DFT results

We ran PBEsol on randomly placed Pt atoms on Cu sites in Cu [Fm-3m] (2.9 per 100 lattice sites) and found that its typical distance from Pt to the nearest Pt is 3.98 Å, its typical distance from Pt to the nearest Cu is 2.54 Å and its typical distance from Cu to the nearest Cu is 2.50 Å.